First-principles data

1. ScHfPt2 (space group Cmcm): r2SCAN energy of formation -1.24 eV per atom
2. BaLaMgRuO6 (space group I-4): HSE06 calculated band gap 2.48 eV
3. cubic Laves phase cerium dialuminide: r2SCAN field gradient Vzz (Al) 1.42 ×10²¹ V/m², field gradient's asymmetry (Al) 0.09, quadrupole coupling size (Al) 5.03 MHz, highest NQR line (Al) 1.51 MHz
4. BaZr(IO3)6 (space group No. 2): HSE06 calculated band gap 4.76 eV
5. ordered Y2Sn0.75Ge0.25Te (space group No. 166): r2SCAN+rVV10 calculated band gap 0.00 eV
6. IrPTe (space group No. 198): r2SCAN gap slope with pressure -15.6 meV/GPa, calculated gap slope with log volume 2.63 eV, calculated least direct gap slope with log volume -0.77 eV, hydrostatic bulk modulus 168 GPa
7. La3Sb2As (space group No. 71): r2SCAN+rVV10 calculated band gap with spin-orbit coupling 0.00 eV
8. Pd2PtBi (space group No. 51): r2SCAN states at Fermi level with spin-orbit coupling 0.43 per eV per atom
9. PtAl3 (space group No. 11): r2SCAN volume 16.3 Å³ per atom
10. HfTaCu2Ge4 (space group No. 99): r2SCAN resistivity times mean free path along worst axis 82.0 ×10⁻¹⁶ Ω m²
11. Sr2RhPd3Sn4 (space group No. 115): r2SCAN interband ε2 (0.5 eV) 39, interband ε2 (0.75 eV) 50, interband ε2 (1 eV) 37, interband ε2 (1.25 eV) 31, interband ε2 (1.5 eV) 19, interband ε2 (2 eV) 9.8
12. LaMnFeP2 (space group No. 119): r2SCAN nearest neighbours (Fe–P) 2.33 Å, nearest neighbours (Mn–P) 2.33 Å, nearest neighbours (La–P) 3.17 Å